Computed values

free-standing rutile (P42/mnm) GeO2(001) slab with 6 cation layers, clean slab / one-shot HSE06 on r²SCAN+rVV10 orbitals and geometries (remark: not checked against measurements; the k-mesh can miss a band edge) / electron affinity (from the bulk band edge, mean of both faces) 4.54 eV
Zn/Nb co-substituted wurtzite GaN with cation-site fractions of 33.3% Zn and 16.7% Nb, zero external stress, random alloy modelled by one Ga24Zn16Nb8N48 SQS / DFT-LDA (remark: the same calculation in r2SCAN+rVV10 missed its lab check) / optical permittivity perpendicular to c 7.33 / optical permittivity along c 7.84
Na single atom on freestanding 1H-MoS2 (monolayer) with a 21.8° tilt grain boundary of 5-7 dislocation cores and Mo-Mo bonds / r²SCAN+rVV10 (remark: this method missed its lab check) / binding energy (at its deepest site, against the free atom, positive if bound) 2.95 eV / energy relative to the free atom (at the transition state for passing through) 1.76 eV / energy relative to bulk Na (at its deepest site) -1.82 eV / energy relative to bulk Na (at the transition state for passing through) 2.89 eV / energy relative to an adatom on the pristine sheet (at its deepest site) -1.46 eV / energy relative to an adatom on the pristine sheet (at the transition state for passing through) 3.26 eV
cleavage of the bond to I in SiI3N(C(CH3)(NCH(CH3)2))(CH(CH3)2)* yielding SiI2N(C(CH3)(NCH(CH3)2))(CH(CH3)2)* and one I adatom on the Ni-terminated δ-Ni2Si(100) slab (bulk axes b < a < c) / rev-vdW-DF2 (remark: further bonds break past the saddle) / Si-I distance in the transition state (breaking bond) 2.77 Å / magnitude of the transition state's imaginary frequency (rigid slab) 45 cm-1 / net Bader charge on the adsorbate in the transition state -0.15 e / zero-point correction to the forward barrier -0.02 eV
InGaZnO4 in a low-density amorphous state at 5.53 g/cm³, O atom (neighbours Ga at 1.91 Å (which has 5 O), In at 2.22 Å (5 O), In at 2.24 Å (5 O), In at 2.26 Å (5 O); 2.45 Å from the defect) at an O vacancy holding one H (charge +1; as H on metal; the missing O was bonded to 3 In and 1 Ga; nearest metals Ga at 1.9 Å, In at 2.5 Å, In at 2.5 Å, In at 2.6 Å and Ga at 3.3 Å) / HSE06 ΔSCF on r²SCAN geometries (remark: not checked against measurements; a learned potential made the glass; without the cell's charged background, about 0.2 eV higher per unit of positive charge) / core-level O 1s binding-energy shift (relative to its element's mean in the defect-free film) 0.42 eV
an O vacancy near the interface of SiO2 on Si0.75Ge0.25(001) strained to Si, 0.1 Å into the amorphous SiO2 from interface 1, total charge 0, reaction: Si-Si + HF → Si-F + H-Si / r²SCAN+rVV10 (remark: one path at one site in one model; not checked against measurements) / forward barrier 1.61 eV / reverse barrier 2.87 eV / reaction energy (final less initial state) -1.27 eV
gaseous ZrF2(NH2), name: amidodifluorozirconium / B2GP-PLYP-D3(BJ)//ωB97X-D3(BJ) (remark: not checked against measurements) / vertical ionization energy 7.22 eV / adiabatic ionization energy 7.08 eV / vertical electron affinity 0.59 eV / adiabatic electron affinity 0.65 eV / anion vertical detachment energy 0.65 eV
Ru (P63/mmc), free-standing 1.17 nm thick (10-10) film, 10 atomic layers, both faces Ru-terminated and cut 0.78 Å above the next layer, with 8.7 N atoms/nm² adsorbed in an ordered layer on the top face, 300 K, current along [1-210] / RPBE on rescaled r²SCAN geometries (remark: not checked against measurements; functionals differ widely on its moments) / ballistic conductance per width 17.8 G₀/nm / ballistic conductance per cross-sectional area 1.17 ×10¹⁵ S/m² / ratio to the bulk's ballistic conductance per area 0.813 / ratio to the bulk's conductivity (at the same constant relaxation time) 0.560 / share of the ballistic conductance in the majority spin channel 50 % / ratio to the clean film's ballistic conductance (along the same crystal direction) 0.872
gas-phase dissociative electron attachment e⁻ + Te(NH2)(NEtMe) → Te(NEtMe) + NH2⁻ / ωB97M-V//ωB97X-D3(BJ) (remark: not checked against measurements) / thermochemical threshold energy at 0 K 1.54 eV
anatase TiO2:Y,Mo (2 Y and 1 Mo at Ti sites, 8-formula-unit cell), most stable configuration found, fully relaxed cell, P1 symmetry, ideal anatase axes with a ≤ b / DFT (PBEsol) (remark: not checked against measurements; the anatase cell is partly reconstructed; the cell is polar, so this may be a frozen ferroelectric's response; includes local shifts around the defects) / ionic polarization from formal charges 12.5 μC/cm²
4H-SiC (P63mc), B on C's site next to a vacancy of C, 4H polytype, charge 0, spin 1/2, on the quasi-cubic site of C and the quasi-cubic site of C, about C1 symmetry, nucleus: B with 4 Si at 1.92 to 1.96 Å, part of the defect, 3.53 Å from the atom with the most spin / HSE06 hybrid DFT (remark: in a test radical the isotropic part was over 25% off the all-electron value) / principal ¹¹B hyperfine value (smallest in size) -0.45 MHz / principal ¹¹B hyperfine value (middle in size) -2.73 MHz / principal ¹¹B hyperfine value (largest in size) -2.87 MHz / core-polarization part of the isotropic ¹¹B hyperfine coupling -0.45 MHz
SiO adsorbed on Si-terminated tetragonal MoSi2(112) / detailed balance with unit sticking on r²SCAN+rVV10//rev-vdW-DF2 (remark: the same calculation in rev-vdW-DF2 missed its lab check on binding energies; the surface itself rearranges) / log10 of the desorption rate constant in s⁻¹ (200 °C) -12.8 / log10 of the desorption rate constant in s⁻¹ (300 °C) -7.7 / log10 of the desorption rate constant in s⁻¹ (400 °C) -4.2
rutile TiO2 (P42/mnm), interstitial H next to interstitial H, charge +1, spin 1/2, about C1 symmetry, nucleus: O with 3 Ti at 1.85 to 2.04 Å, 2.04 Å from the atom with the most spin / HSE06 hybrid DFT (remark: this charge is never the stable one; the sign means little, as η is near 1) / quadrupole coupling eQVzz/h of ¹⁷O -1.33 MHz / field-gradient asymmetry η 0.97
substrate-free HfO2 film 8 cation layers thick, cut parallel to the (011) plane of the monoclinic P21/c crystal, 3 HCl adsorbed on each surface per 37 Å² cell / PBEsol on r²SCAN+rVV10 geometries (remark: not checked against measurements) / surface energy (mean of both faces, relative to the crystal and free HCl at 0 K) -0.3 J/m2 / energy relative to the bulk monoclinic (P21/c) phase and free HCl at 0 K -73.4 meV per cation / energy change from the bare film (per HCl taken up, negative if favorable) -1.463 eV
Dy-doped tetragonal (P42/nmc) ZrO2 with Dy on 12.5% of cation sites and compensating vacancies on 3.12% of O sites, zero external stress, random alloy modelled by one Zr28Dy4O62 SQS / HSE06 on r²SCAN+rVV10 geometries (remark: not checked against measurements; a more distorted form of the stress-free polar phase is lower; 4f levels left out) / highest filled level relative to the polar Pca21 phase's (aligned at the anions) -0.04 eV / lowest empty level relative to the polar Pca21 phase's (aligned at the anions) 0.55 eV
the gas-phase dissociation MoH(CO)3⁺ → Mo(CO)3⁺ + H / ωB97M-V//ωB97X-D3(BJ) (remark: not checked against measurements) / dissociation energy at 0 K 2.48 eV
the reaction CH3C(CH3)CH3* → CH3C(CH2)CH3* + H* on Mo/N-terminated β-Mo2N(001) / rev-vdW-DF2 / C-H distance in the transition state (breaking bond) 1.55 Å / magnitude of the transition state's imaginary frequency (rigid slab) 861 cm-1 / net Bader charge on the adsorbate in the transition state -0.45 e / zero-point correction to the forward barrier -0.14 eV
Ru/1H-WSe2 free-standing monolayer with one Se2 double vacancy, both Se atoms of a column removed (one Ru atom), at its adsorption site / r²SCAN+rVV10 (remark: this method missed its lab check) / distance from the sheet's mid-plane 1.97 Å
(0001) surface of β-Si3N4 bearing 6.0 NH2 and 6.0 NH per square nanometer, band of the symmetric N-H stretch of weakly hydrogen-bonded NH2 bonded to Si (2 modes per cell) at the reacting site before the step N-H* + SiMe2(NMe2)2 → N-SiMe(NMe2)2* + CH4, 1.5 nm² per periodic cell / DFT (PBEsol) (remark: not checked against measurements; rough, from few k-points) / infrared intensity (per cell, summed over both in-plane directions) 490 km/mol
YZnAl (P63/mmc, #194), after r2SCAN structural relaxation / DFT (PBEsol) / ballistic conductance per area (across the (0001) plane) 0.429 ×10¹⁵ S/m² / ballistic conductance per area (across the (10-10) plane) 0.507 ×10¹⁵ S/m² / ballistic conductance per area (across the (11-20) plane) 0.530 ×10¹⁵ S/m² / ballistic conductance per area (across the (10-11) plane) 0.520 ×10¹⁵ S/m²
TiSi2 (Fddd), free-standing 0.5 nm thick (111) film, with a the shortest axis and c the longest, 8 atomic layers, both faces Si-terminated and cut 0.28 Å above the next Si layer, 300 K, current along [1-10] / RPBE on rescaled r²SCAN geometries (remark: not checked against measurements; partly reconstructed from the ideal cut) / ballistic conductance per width 2.15 G₀/nm / ballistic conductance per cross-sectional area 0.332 ×10¹⁵ S/m² / ratio to the bulk's ballistic conductance per area 0.542 / ratio to the bulk's conductivity (at the same constant relaxation time) 0.266
a-Al2O3 (7.2 OH/nm²), reaction O-H* + InMe3 → O-InMe2* + CH4 (InMe3 = trimethylindium), in-plane cell area 1.11 nm² / r²SCAN+rVV10 (remark: this method missed its lab check on barriers; includes a surface proton's move; one patch of a glass that a learned potential made; the slab has a lower form) / activation barrier (from the adsorbed state) 0.39 eV
(Li, Nb) co-doped layered hexagonal GaN with 12.5% Li and 12.5% Nb on the cation sites, layers held flat, zero external stress, random alloy modelled by one Ga36Li6Nb6N48 SQS / r²SCAN+rVV10 / effective coordination number of Ga 3.7 / mean bond length of Ga 1.951 Å / effective coordination number of Nb 4.0 / mean bond length of Nb 1.974 Å / effective coordination number of Li 3.8 / mean bond length of Li 2.055 Å
isolated Mo adatom on one pseudomorphic Mo layer grown on W(110) / DFT (PBEsol) (remark: the same calculation in r2SCAN+rVV10 missed its lab check on metal adatoms; the added element's arrangement is assumed) / adsorption energy from the free atom (negative if bound) -5.898 eV